DFT results

Q: What does PBE0-D3(BJ)//ωB97X-D3(BJ) give for the pre-reaction complex in the gas-phase reaction of HN(CH3)2 with cyclo[OSiH2OSiH2OSiH2] to give CH3N(CH3)SiH2OSiH2OSiH2OH (singlet; second reactant: a molecular model of a siloxane ring of three Si; surface modeled: silica) (remark: not checked against measurements)?
A: The enthalpy relative to the separated reactants at 298 K is -34.3 kJ mol⁻¹.

Q: What does PBE0-D3(BJ)//ωB97X-D3(BJ) give for the product complex of the gas-phase protolysis Al(N(CH3)2)3 + HCl → Al(N(CH3)2)2Cl + HN(CH3)2 (singlet) (remark: not checked against measurements)?
A: The enthalpy relative to the separated reactants at 298 K is -209.8 kJ mol⁻¹.

Q: What does r2SCAN-D4//ωB97X-D3(BJ) give for the product complex of the gas-phase ligand exchange SiH2Cl2 + Al(C2H5)3 → SiHCl2CH2CH3 + AlH(C2H5)2 (singlet) (remark: not checked against measurements)?
A: The enthalpy relative to the separated reactants at 298 K is -61.9 kJ mol⁻¹.

Task: estimate the PBE0-D3(BJ)//ωB97X-D3(BJ) result for the entrance-channel complex for gas-phase formation of GeH3SiH3 from SiH4 and GeH2 by insertion (multiplicity: singlet) (remark: not checked against measurements).
Answer: enthalpy relative to the separated reactants at 298 K -46.5 kJ mol⁻¹

Q: What does ωB97M-V//ωB97X-D3(BJ) give for the precursor complex in the gas-phase ligand metathesis of Ni(CH2CHCH2)2 with AlCl3 giving Ni(CH2CHCH2)Cl and Al(CH2CHCH2)Cl2 (multiplicity: singlet) (remark: not checked against measurements)?
A: The enthalpy relative to the separated reactants at 298 K is -74.3 kJ mol⁻¹.

Q: What does PBE0-D3(BJ)//ωB97X-D3(BJ) give for the reactant complex (RC) for the abstraction Al(CH3)2Cl(g) + SiH3(g) → Al(CH3)2(g) + SiH3Cl(g) (doublet spin state) (remark: not checked against measurements)?
A: The enthalpy relative to the separated reactants at 298 K is -37.5 kJ mol⁻¹.

Task: estimate the ωB97M-V//ωB97X-D3(BJ) result for the reactant complex of the gas-phase reaction Al(CH3CH(CH3)O)(CH3)2 + Si(NH2)4 → Al(NHSi(NH2)3)(CH3)2 + CH3CH(CH3)OH (singlet; second reactant: a molecular model of an amino group; surface modeled: silicon nitride) (remark: not checked against measurements).
Answer: enthalpy relative to the separated reactants at 298 K -116.4 kJ mol⁻¹

Q: What does r2SCAN-D4//ωB97X-D3(BJ) give for an intermediate minimum on the potential energy surface for the gas-phase ligand exchange AlF3 + AlH(CH3)2 → AlHF2 + Al(CH3)2F (singlet state, old and new bonds both present) (remark: not checked against measurements)?
A: The enthalpy relative to the separated reactants at 298 K is -183.1 kJ mol⁻¹.

Task: estimate the PBE0-D3(BJ)//ωB97X-D3(BJ) result for the reactant complex of the gas-phase protolysis MoOCl4 + (CH3)2NNH2 → MoO(CH3N(CH3)NH)Cl3 + HCl (multiplicity: singlet) (remark: not checked against measurements).
Answer: enthalpy relative to the separated reactants at 298 K -77.6 kJ mol⁻¹

Task: estimate the ωB97M-V//ωB97X-D3(BJ) (ωB97X-V for some structures) result for the reactant complex of the gas-phase reaction Ru(C6H6) + Si(OH)3(Si(OH)3) → Ru(Si(OH)3)2(C6H6) (triplet; second reactant: a molecular model of an oxygen vacancy, which is an Si-Si bond; surface modeled: silica) (remark: not checked against measurements).
Answer: enthalpy relative to the separated reactants at 298 K -77.4 kJ mol⁻¹

Q: What does ωB97M-V//ωB97X-D3(BJ) give for the gas-phase adduct of MoCl4 with Si2H6 preceding the silylation step that forms Mo(SiH3)Cl3 and SiH3Cl (total spin 1) (remark: not checked against measurements)?
A: The enthalpy relative to the separated reactants at 298 K is -14.1 kJ mol⁻¹.

Q: What does PBE0-D3(BJ)//ωB97X-D3(BJ) give for the gas-phase adduct of ZnCl2 with HCOOH preceding protonolysis to Zn(HCOO)Cl and HCl (multiplicity: singlet) (remark: not checked against measurements)?
A: The enthalpy relative to the separated reactants at 298 K is -80.1 kJ mol⁻¹.

Q: What does r2SCAN-D4//ωB97X-D3(BJ) give for the reactant complex (RC) of WCl5(g) + SiF(OH)(OSiH3)2(g) → W(OSiF(OSiH3)2)Cl4(g) + HCl(g) (doublet; second reactant: a molecular model of a silanol beside a fluoride; surface modeled: silica) (remark: not checked against measurements; strong spin-orbit coupling is left out)?
A: The enthalpy relative to the separated reactants at 298 K is -72.2 kJ mol⁻¹.

Q: What does ωB97M-V//ωB97X-D3(BJ) give for the pre-reaction complex of the gas-phase reaction Al(CH3)3 + Si(O)(OSiH3)3 → Al(CH2)(CH3)2 + Si(OH)(OSiH3)3 (doublet; second reactant: a molecular model of a non-bridging oxygen, which is an Si-O radical; surface modeled: silica) (remark: not checked against measurements)?
A: The enthalpy relative to the separated reactants at 298 K is -276.1 kJ mol⁻¹.

Task: estimate the PBE0-D3(BJ)//ωB97X-D3(BJ) result for the precursor complex in the gas-phase ligand metathesis of Co(CH2CHCH2)(CO)3 with AlCl3 giving CoCl(CO)3 and Al(CH2CHCH2)Cl2 (multiplicity: singlet) (remark: not checked against measurements).
Answer: enthalpy relative to the separated reactants at 298 K -69.0 kJ mol⁻¹

Task: estimate the r2SCAN-D4//ωB97X-D3(BJ) result for the product complex of the gas-phase ligand exchange Rh(cod)Cp + AlH3 → RhH(cod) + AlH2Cp (singlet; cod: 1,5-cyclooctadiene) (remark: not checked against measurements).
Answer: enthalpy relative to the separated reactants at 298 K -100.3 kJ mol⁻¹

Q: What does PW6B95-D3(BJ)//ωB97X-D3(BJ) give for the post-reaction complex of the silylation Ir(CH2CHCH2)(CO)3 + SiH4 → Ir(SiH3)(CO)3 + CH3CHCH2 in the gas phase (multiplicity: singlet) (remark: not checked against measurements)?
A: The enthalpy relative to the separated reactants at 298 K is -98.4 kJ mol⁻¹.

Q: What does r2SCAN-D4//ωB97X-D3(BJ) give for the reactant complex of the gas-phase ligand exchange Al(CH3)2Cl + AlCl3 → Al(CH3)Cl2 + Al(CH3)Cl2 (singlet) (remark: not checked against measurements)?
A: The enthalpy relative to the separated reactants at 298 K is -136.5 kJ mol⁻¹.

Q: What does ωB97M-V//ωB97X-D3(BJ) give for the product complex for the gas-phase ligand-exchange reaction Al(CH3)2Cl + Si2H6 → AlH(CH3)Cl + CH3SiH2SiH3 (multiplicity: singlet) (remark: not checked against measurements)?
A: The enthalpy relative to the separated reactants at 298 K is -20.4 kJ mol⁻¹.

Task: estimate the r2SCAN-D4//ωB97X-D3(BJ) result for the reactant complex of the gas-phase ligand exchange VOCl3 + AlH3 → VH(O)Cl2 + AlH2Cl (singlet) (remark: not checked against measurements).
Answer: enthalpy relative to the separated reactants at 298 K -79.7 kJ mol⁻¹

Task: estimate the ωB97M-V//ωB97X-D3(BJ) result for an intermediate local minimum on the gas-phase silylation path from IrCl(CO)3 + Si2H6 to Ir(SiH3)(CO)3 + SiH3Cl (singlet, whose only reacting bonds are the old Ir-Cl and the new Ir-Si, off the path) (remark: not checked against measurements).
Answer: enthalpy relative to the separated reactants at 298 K -110.2 kJ mol⁻¹

Task: estimate the PW6B95-D3(BJ)//ωB97X-D3(BJ) result for an intermediate of the gas-phase ligand exchange Rh(CH2CHCH2)3 + Al(C2H5)3 → Rh(CH2CHCH2)2(C2H5) + Al(CH2CHCH2)(C2H5)2 (singlet, with both the old and the new bonds) (remark: not checked against measurements).
Answer: enthalpy relative to the separated reactants at 298 K -16.3 kJ mol⁻¹

Q: What does PW6B95-D3(BJ)//ωB97X-D3(BJ) give for the product complex for the gas-phase ligand-exchange reaction Rh(CH2CHCH2)3 + AlH3 → RhH(CH2CHCH2)2 + AlH2(CH2CHCH2) (multiplicity: singlet) (remark: not checked against measurements)?
A: The enthalpy relative to the separated reactants at 298 K is -153.6 kJ mol⁻¹.

Q: What does r2SCAN-D4//ωB97X-D3(BJ) give for the reactant complex of the gas-phase protolysis Co(tmeda)Cl2 + N2H4 → Co(NH2NH)(tmeda)Cl + HCl (quartet; tmeda: tetramethylethylenediamine) (remark: not checked against measurements)?
A: The enthalpy relative to the separated reactants at 298 K is -66.8 kJ mol⁻¹.